DFT results

LAK on r²SCAN geometries run on low-density a-InGaZnO4 model with ρ = 5.24 g·cm⁻³, Ga atom (neighbours O at 1.80, 1.86 and 1.88 Å; H at 1.65 Å; nearest metal Zn at 2.99 Å; 1.65 Å from the defect) at an O vacancy holding one H (charge +1; as H on metal; the missing O was bonded to 2 Ga and 1 Zn; nearest metals Ga at 1.7 Å, Ga at 1.8 Å, Zn at 3.4 Å, Ga at 3.9 Å and In at 3.9 Å) (remark: such values missed their lab check; a learned potential made the glass) finished: quadrupole coupling C_Q of ⁷¹Ga = 13.8 MHz, field-gradient asymmetry η = 0.73